First-principles data

## CH* → C* + H* on the Si-terminated (111) surface of CoSi₂
harmonic transition-state theory on RPBE//rev-vdW-DF2 results
remark: the surface itself rearranges
log10 of the forward rate constant in s⁻¹ at 200 °C: 0.7
log10 of the forward rate constant in s⁻¹ at 300 °C: 3.0
log10 of the forward rate constant in s⁻¹ at 400 °C: 4.6
base-10 logarithm of the per-site reverse rate constant in s⁻¹ at 300 °C and unit coverages: 7.4

## c-elemental silicon, Bi_Si-Clᵢ associate, charge 0, atom: Bi with 9 Si at 2.61 to 3.36 Å and 1 Cl at 2.71 Å, part of the defect
PBEsol ΔSCF on r2SCAN geometries results
remark: such values missed their lab check, which had only other elements; one k-point can split like atoms by about 0.3 eV; the frozen core may make Bi's shifts too large
ΔEB(Bi 4f) relative to Bi_Si (q = +1): -0.83 eV

## SrSn₄ (Cmcm), r2SCAN structure, axes a < c < b
PBEsol + Boltzmann transport with a constant relaxation time results
remark: the same calculation in r2SCAN missed its lab check on Hall coefficients for a constant mean free path
ordinary Hall effect (OHE) coefficient in a weak a-axis magnetic field at 295 K (negative for electrons): -0.327 ×10⁻¹⁰ m³/C
ordinary low-field Hall coefficient RH for B ∥ b at 295 K (negative for electrons): 0.620 ×10⁻¹⁰ m³/C
ordinary Hall coefficient R0 in the low-field limit (T = 295 K, H ∥ c, negative for electrons): -1.16 ×10⁻¹⁰ m³/C
direction-averaged ordinary low-field Hall coefficient RH at 295 K (negative for electrons): -0.288 ×10⁻¹⁰ m³/C

## otherwise H-covered Si(001)-2×1, reaction Si2H5* + H* → SiH2* + SiH4(g) (elimination from an adsorbed fragment; the group's SiH3 leaves with the other site's H, and its Si atom bonds to that site) at the two atoms of one dimer (Ge-Si2H5 and Ge-H), 2.36 nm² cell
transition-state theory on HSE06-D3(BJ)//r2SCAN+rVV10 results
remark: not checked against measurements; a lower path may exist
base-10 logarithm of the barrier-crossing rate constant in s⁻¹ at 400 °C: -2.5
base-10 logarithm of the barrier-crossing rate constant in s⁻¹ at 600 °C: 1.6
base-10 logarithm of the barrier-crossing rate constant in s⁻¹ at 800 °C: 4.1
base-10 logarithm of the barrier-crossing rate constant in s⁻¹ at 1000 °C: 5.9

## complexation reaction [Cr(H₂O)₆]³⁺ + C₃H₂O₄²⁻ = [Cr(C₃H₂O₄)(H₂O)₄]⁺ + 2 H₂O in water, ligand, in any protonation state: malonate
ωB97M-V/SMD//B3LYP-D4 with 12 explicit outer waters results
remark: this method missed its lab check; the method's mean absolute error on like measurements is 1.8 log units
log stability constant (log₁₀ K) at 25 °C: 13.6
standard-state reaction Gibbs free energy (25 °C): -77.6 kJ/mol

## gaseous InBr3(NCMe)⁺, doublet, cation of: (acetonitrile)tribromoindium
ωB97X-D3(BJ) results
minimum center–ligand bond length r(In–Br): 2.379 Å
longest centre–ligand distance r_max(In–Br): 2.522 Å
distance between the indium and nitrogen atoms: 2.187 Å
narrowest Br–In–Br angle: 71 °
largest Br–In–Br bond angle: 132 °
θ_min(Br–In–N): 103 °

## interstitial F at the metastable form of the coincidence interface of Si-terminated NiSi2(111) with O-terminated α-quartz SiO2(0001), one solute atom per 0.88 nm², matched at 7:4 surface cells, rotated by 19.1°, SiO2 strained by 2.4% and 2.4%
RPBE results
remark: not checked against measurements; an idealized interface, with no sites tried inside the SiO2; the partner has distorted; the clean interface may be only metastable
segregation energy at the most stable site, relative to an interstitial site in bulk NiSi₂ (negative = favourable): -3.61 eV

## amorphous In-Ga-Zn oxide (In:Ga:Zn = 1:1:2), O atom (neighbours Ga at 1.83 Å (which has 4 O), Zn at 2.16 Å (5 O), Zn at 2.18 Å (5 O), In at 2.19 Å (5 O); 3.35 Å from the defect) at an O vacancy (charge +2; the missing O was bonded to 2 In and 2 Zn; nearest metals Zn at 1.7 Å, In at 2.6 Å, Ga at 3.0 Å, Zn at 3.1 Å and Zn at 3.2 Å), 1 eV broadening, energy scale calibrated to ZnO's measured peak
r2SCAN with a full core hole results
remark: not checked against measurements; a learned potential made the glass; includes a lasting rearrangement of the glass
O K-edge absorption intensity at the top of peak 1 of 3 (as a cross section): 1.02 Mb
σ_peak (O K-edge, 2nd of 3 peaks): 0.45 Mb
maximum cross-section of the 3rd of 3 peaks in the O K-edge absorption spectrum: 0.44 Mb

## amorphous SiO₂ with 4.1 OH/nm², reaction [C11H19O2]* + Ru(tmm)(CO)3 → [C11H19O2]Ru(tmm)(CO)2* + CO (Ru(tmm)(CO)3 = tricarbonyl(trimethylenemethane)ruthenium) at a full inhibitor layer of 2,2,6,6-tetramethyl-3,5-heptanedione (enol) (bound by Hthd + OH* → C11H19O2* + H2O; 1.4 per nm²), less one molecule per cell,, 1.45 nm² cell, gas at 10 Pa
transition-state theory on rev-vdW-DF2//r2SCAN+rVV10 results
remark: not checked against measurements; from a constrained structure, not a true saddle; one patch of a glass that a learned potential made; the slab has a lower form; with estimated vibrations
log10 of the forward rate constant from the adsorbed state (s⁻¹) at 250 °C: -28.2

## gas-phase reaction BCl(OH)2 → BCl(OH) + OH
a collision-limit estimate on ωB97M-V//PBE0-D3(BJ) results
remark: not checked against measurements
log10 k∞ (s⁻¹), upper bound, 200 °C: -49.5
log10 k∞ (s⁻¹), upper bound, 300 °C: -37.6
log10 k∞ (s⁻¹), upper bound, 400 °C: -29.2

## gas-phase formation of SiHI₂OCH₃ and H₂ from SiH₂I₂ and CH₃OH by protonolysis
ωB97X-D3(BJ) results
ΔS‡(298 K, 1 bar) relative to separated reactants on the singlet surface: -161.0 J/(mol K)
ZPE correction to the singlet barrier height measured from the isolated reactants: -5.0 kJ/mol

## Mo(CO)₃* → Mo(CO)₂* + CO* on the Mo/N-terminated β-Mo₂N(001) surface
harmonic transition-state theory on r2SCAN+rVV10//rev-vdW-DF2 results
remark: the same calculation in rev-vdW-DF2 missed its lab check on barriers; the surface itself rearranges; the saddle has no imaginary mode on a rigid slab
base-10 logarithm of the per-site reverse rate constant in s⁻¹ at 300 °C and unit coverages: 4.6

## NH-covered TiN(111) with one group on every site that the next nitrogen layer would occupy, reaction N-H* + RuO4 → N* and (RuO4·H)*, 0.93 nm² cell, gas at 10 Pa
transition-state theory on optB88-vdW//r2SCAN+rVV10 results
remark: r2SCAN+rVV10 missed its lab check on sticking probabilities; a structure isn't fully relaxed; includes a rearrangement of the surface; the product can fall back, so it assumes a further step that takes 1 s
log10 of the site-normalized net reaction rate in s⁻¹ at 150 °C, with competing channels neglected: 0.3
log10 of the site-normalized net reaction rate in s⁻¹ at 250 °C, with competing channels neglected: 0.4
log10 of the site-normalized net reaction rate in s⁻¹ at 350 °C, with competing channels neglected: 0.4
log10 of the site-normalized net reaction rate in s⁻¹ at 450 °C, with competing channels neglected: 0.5

## anatase titanium(IV) oxide (I4₁/amd), Cu_Ti, charge -1, spin 1, about D2d symmetry, nucleus: O with 2 Ti at 1.90 to 1.91 Å and 1 Cu at 1.99 Å, 1.99 Å from the atom with the most spin, mean of 2 alike
r2SCAN on HSE06 geometries results
quadrupolar coupling constant χ of oxygen-17: 3.01 MHz
Voronoi spin population of the atom: 0.174 electrons

## the aqueous oxidation of the Ga-P bond of GaCl2(H2O)-PH2 (a cluster model of GaP) by H2O2, 3 further explicit waters, etchant at 1 mol/L, multistep oxidation
ωB97M-V/C-PCM//B3LYP-D4 results
remark: this method missed its lab check; the change with temperature is unreliable; B3LYP-D4 and ωB97M-V disagree, so the saddle may be misplaced; probably too high, as this functional overestimates saddles with a long O-O bond; the metal has fewer neighbors than in many solids, so may react far more easily than its film; the metal may hold too few waters; ωB97M-V's barriers on metals are below measured ones
log10 of the per-bond transition state theory rate in s⁻¹ at 80 °C in 1 M etchant: -3.4

## low-density a-InGaZnO₄ (ρ = 5.24 g/cm³), Zn atom (bonded to 4 O; 3.63 Å from the defect) at an O vacancy holding one H (charge +1; as H on metal; the missing O was bonded to 1 In, 1 Ga and 1 Zn; nearest metals Ga at 1.5 Å, Zn at 2.4 Å, In at 3.3 Å, Zn at 3.4 Å and Zn at 3.4 Å)
r2SCAN results
remark: not checked against measurements; a learned potential made the glass; without the cell's charged background, about 0.2 eV higher per unit of positive charge; with the core hole its sign may differ
initial-state contribution to the Zn 1s binding energy shift from the average over Zn atoms in the defect-free film: 0.17 eV
initial-state ΔBE(Zn 1s) vs. the same atom without the defect: 0.29 eV

## bare Cu(111) slab, reaction Hf(NMe2)4 → C8H23HfN4* + H* (by C-H scission; Hf(NMe2)4 = tetrakis(dimethylamido)hafnium) at a full inhibitor layer of methanesulfonic acid (bound by MeSO3H → CH3SO3* + ½ H2; 5.4 per nm²), less one molecule per cell,, 1.48 nm² cell
optB88-vdW//r2SCAN+rVV10 results
remark: not checked against measurements; the inhibitors move aside, over an unknown barrier; the reference layer relaxed to a lower form
reaction energy to the adsorbed products, relative to the separated reactants: -2.00 eV

## reaction Ru(EtCp)2(g) + 28 O3(g) → Ru(s) + 14 CO2(g) + 9 H2(g) + 28 O2(g)
ωB97M-V with measured sublimation enthalpies results
remark: this method missed its lab check
ΔHr at 298 K: -109.87 eV

## an isolated pair of neutral Al and I atoms, lowest electronic state found, relative to the separate atoms
scalar-relativistic r2SCAN results
remark: not checked against measurements
two-body interaction energy at 0.6 Å separation: 772.4 eV
two-body interaction energy at 0.7 Å separation: 475.9 eV
two-body interaction energy at 0.8 Å separation: 293.5 eV
two-body interaction energy at 0.9 Å separation: 185.9 eV
two-body interaction energy at 1 Å separation: 122.1 eV
two-body interaction energy at 1.1 Å separation: 82.94 eV

## reaction Ni(iPr-amd)2* → Ni(iPr-amd)* + iPr-amd* on Ni/Si-terminated NiSi(111), iPr-amd: N,N'-diisopropylacetamidinate
optB88-vdW//rev-vdW-DF2 results
remark: this method puts whole depositions too far uphill
surface reaction energy ΔE, each adsorbate in its own cell: -2.53 eV

## one Sb atom on free-standing pristine monolayer 1H-TaS2, where it lands
rev-vdW-DF2 results
remark: the same calculation in r2SCAN+rVV10 missed its lab check
magnitude of z relative to the sheet midplane: 3.01 Å

## clean RuAl(110), surface Ru atom (bonded to 6 Al and 4 Ru, and to C and Ga of the adsorbate; 0.2 Å above the adsorbate-free surface's top heavy atom) beside intact adsorbed GaEt3, coverage 1.00 per nm²
r2SCAN on r2SCAN+rVV10 geometries results
remark: partly dissociated, with a bond stretched by over 18%; at best metastable, as a reacted form is lower
Q_Bader of Ru (ground state): -1.49 e
Bader atomic charge q(Ru) in the core-hole final state, hole charge counted: -1.40 e

## Cr–Lu pair (neutral atoms, isolated), lowest electronic state found, classical scattering by the repulsive part of the potential, by centre-of-mass energy
scalar-relativistic CCSD(T) results
remark: not checked against measurements; less sure, as one determinant describes the pair poorly
diffusion cross-section Q⁽¹⁾ at E = 100 eV: 3.86 Å²
diffusion cross-section Q⁽¹⁾ at E = 300 eV: 2.51 Å²
diffusion cross-section Q⁽¹⁾ at E = 1000 eV: 1.46 Å²
diffusion cross-section Q⁽¹⁾ at E = 3000 eV: 0.797 Å²

## product complex of the gas-phase reaction NH3 + Si(OH)3(Si(OH)3) → SiH(OH)3 + Si(OH)3(NH2), singlet; second reactant: a molecular model of an oxygen vacancy, which is an Si-Si bond; surface modeled: silica
PBE0-D3(BJ)//ωB97X-D3(BJ) results
remark: not checked against measurements
ΔH(298 K) relative to separated reactants: -130.6 kJ/mol

## Al(acac)(CH3)2 adsorbed on Al/Co-terminated CoAl(110), acac: acetylacetonate
rev-vdW-DF2 results
longest aluminum-carbon bond length in the adsorbate: 2.49 Å
d(C–H) in the adsorbate: 1.23 Å
max. C-C bond length (adsorbate): 1.52 Å
longest aluminum-oxygen bond length in the adsorbate: 1.88 Å
longest carbon-oxygen bond length in the adsorbate: 1.46 Å

## amorphous In-Ga-Zn oxide (In:Ga:Zn = 2:2:1), mean spectrum of 8 random O atoms, defect-free, quenched sample 3, 1 eV broadening, energy scale calibrated to ZnO's measured peak
r2SCAN with half a core hole results
remark: not checked against measurements; a learned potential made the glass
O K-edge absorption intensity at the top of peak 1 of 2 (as a cross section): 0.92 Mb
σ_peak (O K-edge, 2nd of 2 peaks): 0.88 Mb

## the fifth transition state in the aqueous cleavage of the Si-N bond of Si(NH2)3-NH2 (a cluster model of silicon nitride) by water (helped by H2PO4⁻), 3 further explicit waters, etchant at 1 mol/L, associative path; at this point: 2 H transfers
B3LYP-D4/C-PCM results
length of the Si–N bond to the leaving group: 1.875 Å
imaginary-mode frequency νi (magnitude): 931 cm^-1

## the gas-phase dissociative electron attachment e⁻ + Se(NCO)2 → Se(NCO)⁻ + NCO
ωB97M-V//ωB97X-D3(BJ) results
remark: not checked against measurements
thermochemical onset at 0 K: -0.11 eV

## bare W(110) slab, reaction [S]* + HfCl4 → Cl* + [S]HfCl3* at a full inhibitor layer of 1,2-ethanedithiol (bound by ethanedithiol → C2H4* + 2 S* + H2; 2.0 per nm²), 1.48 nm² cell, gas at 10 Pa
transition-state theory on optB88-vdW//r2SCAN+rVV10 results
remark: not checked against measurements; the product can fall back, so it assumes a further step that takes 1 s; with estimated vibrations
log10 of the site-normalized net reaction rate in s⁻¹ at 150 °C, with competing channels neglected: -4.3
log10 of the site-normalized net reaction rate in s⁻¹ at 250 °C, with competing channels neglected: -6.1
log10 of the site-normalized net reaction rate in s⁻¹ at 350 °C, with competing channels neglected: -7.4

## amorphous In-Ga-Zn oxide (In:Ga:Zn = 1:2:1), Ga atom (neighbours O at 1.83, 1.86 and 1.86 Å; nearest metal In at 2.98 Å; 1.68 Å from the defect) at an O vacancy (charge +1; the missing O was bonded to 1 In and 2 Ga; nearest metals Ga at 1.7 Å, In at 1.8 Å, Ga at 2.8 Å, Zn at 3.3 Å and Ga at 3.4 Å)
LAK on r2SCAN geometries results
remark: not checked against measurements; a learned potential made the glass; the isotropic part lacks core polarization; this form is never the stable one in HSE06
⁶⁹Ga Fermi-contact hyperfine constant: 1193 MHz
principal hyperfine parameter Aii(⁶⁹Ga), smallest by absolute value: 1132 MHz
intermediate-magnitude principal value of the ⁶⁹Ga hyperfine tensor: 1134 MHz
⁶⁹Ga hyperfine principal value (largest in magnitude): 1313 MHz

## reactant complex of the gas-phase reaction MoH2Cp2 + Si(OH)(NH2)3 → MoH2(OSi(NH2)3)Cp + CpH, singlet; second reactant: a molecular model of a silanol on nitride; surface modeled: silicon nitride
r2SCAN-D4//ωB97X-D3(BJ) results
remark: not checked against measurements
ΔH(298 K) relative to separated reactants: -36.4 kJ/mol

## Sb–Hg pair (neutral atoms, isolated), lowest electronic state found, relative to the separate atoms
scalar-relativistic CCSD(T) results
remark: not checked against measurements
two-body interaction energy at 1.5 Å separation: 40.37 eV
two-body interaction energy at 1.6 Å separation: 26.47 eV
two-body interaction energy at 1.8 Å separation: 11.38 eV
two-body interaction energy at 2 Å separation: 4.868 eV
two-body interaction energy at 2.2 Å separation: 2.132 eV
two-body interaction energy at 2.4 Å separation: 1.071 eV